| formula | space group | theory | real part of the dielectric constant at a wavelength of 633 nm | imaginary relative permittivity (2nk) at 633 nm |
|---|---|---|---|---|
| Ni₃Y₂ | Immm | r2SCAN | -3.3 | 23 |